rhombohedral PrAlO3(10-14)/monoclinic La2Si2O7(011) heterointerface, coincidence cell 2 | r2SCAN+rVV10 with HSE06 band edges (remark: 4f levels left out) | valence band offset (PrAlO3 relative to La2Si2O7) -0.365 eV | conduction band offset (PrAlO3 relative to La2Si2O7) -1.87 eV
tetragonal Th2N2Te(103)/cubic NaBr(110) heterointerface | r2SCAN+rVV10 with HSE06 band edges | valence band offset (Th2N2Te relative to NaBr) 3.16 eV | conduction band offset (Th2N2Te relative to NaBr) -0.136 eV
orthorhombic CaNb2O4(010)/trigonal TiS2(0001) heterointerface | r2SCAN+rVV10 with HSE06 band edges | valence band offset (CaNb2O4 relative to TiS2) 0.165 eV | conduction band offset (CaNb2O4 relative to TiS2) 1.64 eV
TiO2(101) (P42/mnm)/rhombohedral MoS2(0001) heterointerface | r2SCAN+rVV10 with HSE06 band edges | valence band offset (TiO2 relative to MoS2) -1.56 eV | conduction band offset (TiO2 relative to MoS2) 0.400 eV
orthorhombic OsP2(101)/cubic CsCl(110) heterointerface, coincidence cell 3 | r2SCAN+rVV10 with HSE06 band edges | valence band offset (OsP2 relative to CsCl) 2.59 eV | conduction band offset (OsP2 relative to CsCl) -2.62 eV
F-43m YNiSb(110) on I4/mmm RbAgO(101) | r2SCAN+rVV10 with HSE06 band edges | valence band offset (YNiSb relative to RbAgO) 2.59 eV | conduction band offset (YNiSb relative to RbAgO) 0.107 eV
orthorhombic TlI(010)/rhombohedral Al2O3(01-12) heterointerface, coincidence cell 2 | r2SCAN+rVV10 with HSE06 band edges | valence band offset (TlI relative to Al2O3) 2.77 eV | conduction band offset (TlI relative to Al2O3) -3.18 eV
monoclinic TaON(100)/trigonal SiO2(10-10) heterointerface | r2SCAN+rVV10 with HSE06 band edges | valence band offset (TaON relative to SiO2) 2.09 eV
Fd-3m Ca2Ta2O7(110) on F-43m CdS(110) | r2SCAN+rVV10 with HSE06 band edges | valence band offset (Ca2Ta2O7 relative to CdS) 0.333 eV | conduction band offset (Ca2Ta2O7 relative to CdS) 1.93 eV
scheelite-type HfGeO4(112)/cubic AlSb(110) heterointerface | r2SCAN+rVV10 with HSE06 band edges | valence band offset (HfGeO4 relative to AlSb) -3.69 eV | conduction band offset (HfGeO4 relative to AlSb) 0.996 eV
monoclinic ZrS3(001)/cubic BaSnO3(110) heterointerface | r2SCAN+rVV10 with HSE06 band edges | valence band offset (ZrS3 relative to BaSnO3) 0.908 eV | conduction band offset (ZrS3 relative to BaSnO3) 0.290 eV
rhombohedral InSe(0001)/cubic SrZrO3(100) heterointerface | r2SCAN+rVV10 with HSE06 band edges | valence band offset (InSe relative to SrZrO3) 0.340 eV | conduction band offset (InSe relative to SrZrO3) -3.39 eV
cubic BaSnO3(100)/tetragonal Cu2CdSiTe4(001) heterointerface | r2SCAN+rVV10 with HSE06 band edges | valence band offset (BaSnO3 relative to Cu2CdSiTe4) -1.63 eV | conduction band offset (BaSnO3 relative to Cu2CdSiTe4) -0.183 eV
tetragonal LaOCl(001)/PbFCl-type NdOCl(001) heterointerface | r2SCAN+rVV10 with HSE06 band edges (remark: 4f levels left out) | valence band offset (LaOCl relative to NdOCl) -0.215 eV | conduction band offset (LaOCl relative to NdOCl) -0.552 eV
Fm-3m Li2Se(111) on Fd-3m Ge(111) | r2SCAN+rVV10 with HSE06 band edges | valence band offset (Li2Se relative to Ge) -0.702 eV | conduction band offset (Li2Se relative to Ge) 2.30 eV
rhombohedral MoS2(0001)/trigonal AlPO4(0001) heterointerface | r2SCAN+rVV10 with HSE06 band edges | valence band offset (MoS2 relative to AlPO4) 2.65 eV | conduction band offset (MoS2 relative to AlPO4) -3.78 eV
rhombohedral RbHoSe2(11-20)/orthorhombic InS(010) heterointerface, coincidence cell 2 | r2SCAN+rVV10 with HSE06 band edges (remark: 4f levels left out) | valence band offset (RbHoSe2 relative to InS) 0.530 eV | conduction band offset (RbHoSe2 relative to InS) 1.21 eV
tetragonal AlInAs2(100) [zincblende (110)]/tetragonal CuGaS2(110) heterointerface | r2SCAN+rVV10 with HSE06 band edges | valence band offset (AlInAs2 relative to CuGaS2) -0.438 eV | conduction band offset (AlInAs2 relative to CuGaS2) -1.22 eV
cubic Mg2Sn(111)/tetragonal K2MgH4(001) heterointerface | r2SCAN+rVV10 with HSE06 band edges | valence band offset (Mg2Sn relative to K2MgH4) 3.38 eV | conduction band offset (Mg2Sn relative to K2MgH4) -1.18 eV
hexagonal WS2(0001)/cubic CdSe(111)A heterointerface | r2SCAN+rVV10 with HSE06 band edges | valence band offset (WS2 relative to CdSe) 0.660 eV | conduction band offset (WS2 relative to CdSe) 0.773 eV
hexagonal LaSeF(0001)/orthorhombic SrCaGe(001) heterointerface | r2SCAN+rVV10 with HSE06 band edges | valence band offset (LaSeF relative to SrCaGe) -2.10 eV | conduction band offset (LaSeF relative to SrCaGe) -0.510 eV
tetragonal Sr2ZnN2(001)/cubic Si(100) heterointerface | r2SCAN+rVV10 with HSE06 band edges | valence band offset (Sr2ZnN2 relative to Si) -0.141 eV | conduction band offset (Sr2ZnN2 relative to Si) 0.364 eV
tetragonal BaWO4(001)/cubic SrMnO3(100) heterointerface | r2SCAN+rVV10 with HSE06 band edges | valence band offset (BaWO4 relative to SrMnO3) -0.871 eV | conduction band offset (BaWO4 relative to SrMnO3) 3.39 eV
tetragonal BaTiO3(100)/cubic TbNiSb(100) heterointerface | r2SCAN+rVV10 with HSE06 band edges (remark: 4f levels left out) | valence band offset (BaTiO3 relative to TbNiSb) -3.31 eV | conduction band offset (BaTiO3 relative to TbNiSb) -0.475 eV